[PBEsol (partly with r²SCAN force constants) + T-matrix] monoclinic hafnium dioxide, O vacancy, threefold O site, neutral (remark: not checked against measurements; the host's anharmonic force constants fit less well than usual; a lower structure may have been missed; this charge state may not be the stable one): lowest resonant phonon-scattering frequency, sharp or broad, from the scattering phase shifts = 3.0 THz
[r²SCAN+rVV10//rev-vdW-DF2] SiH2I2* → SiHI2* + H* step on Si-terminated NbSi2(10-12) at a CH3O precoverage of 7.8 nm⁻², 1.53 nm² cell (remark: the same calculation in rev-vdW-DF2 missed its lab check on clean surfaces' barriers; the barrier may be too high, as the path starts above the reactants' lowest state; the surface itself rearranges; the layer rearranges into a higher form than its reference, and a lower one may exist; the barrier may be too low, as DFT didn't follow the whole path): transition-state level on the energy profile, with the gas-phase reactant as zero = 1.23 eV
[ωB97M-V//ωB97X-D3(BJ)] intermediate of the gas-phase ligand exchange Ti(CH3)2Cp2 + AlH3 → TiH(CH3)2Cp + AlH2Cp, singlet, with both the old and the new bonds (remark: not checked against measurements): enthalpy at 298 K with respect to the infinitely separated reactants = -4.3 kJ/mol
[rev-vdW-DF2] dissociation step *Co(CH2CHCH2)(CO)3 → *Co(CO)3 + *CH2CHCH2 on the (110) facet of CoSi2 terminated by both Co and Si (remark: this method missed its lab check; an adsorbed state has a lower form, perhaps behind a barrier; the path may rise further; only an estimate, as no saddle converged; further bonds break past the saddle): reaction barrier measured from the adsorbed reactant = 0.10 eV
[r²SCAN ΔSCF on r²SCAN+rVV10 geometries] ZnO(10-10) (wurtzite), fluorinated, 11.9 F per square nanometre, surface Zn atom (bonded to 2 F and O, and to F of the adsorbate; 1.1 Å below the adsorbate-free surface's top heavy atom) beside reacted F2 (split into 2 × F (on Zn)), coverage 0.75 per nm² (remark: its lab check passed, but had no case like this; the surface is metastable, as it has a lower form; its calibration, in a metal, may not carry over; other products may be lower): Zn 2p3/2 binding energy (referenced to the vacuum level of the adsorbate-free surface, calibrated to one measured line) = 1028.97 eV
[PBEsol ΔSCF on r²SCAN+rVV10 geometries] Si(100)-(2×1):F with F–Si–Si–F dimers, F atom (in C4F5; bonded to C; F-C 1.31 Å; one of 4 alike) of reacted hexafluorobutadiene (split into C4F5 (on Si) and F (on Si)), coverage 0.85 per nm² (remark: not checked against measurements; other products may be lower): F 1s CLS relative to the F atom bonded to C in gas-phase C4F6, d(F–C) 1.31 Å = -0.90 eV
[r²SCAN+rVV10] MeOH adsorbed on α-cristobalite SiO2(101) with 4.9 Cl per nm², coverage 0.61 per nm², intact (remark: not checked against measurements): adsorption energy (negative if bound) = -0.40 eV
[ωB97M-V/SMD//B3LYP-D4 with no outer waters] aqueous [Pb(C2HO4)(H2O)2]⁺, distorted seesaw, singlet, ligand bound by 2 carboxyl O, protonated at carboxyl O; ligand, in any protonation state: oxalate: highest occupied molecular orbital (HOMO) energy = -10.495 eV, E_LUMO (possibly a diffuse state) = 0.271 eV, continuum solvation energy = -393.8 kJ/mol, dipole moment in the center-of-mass frame = 10.98 D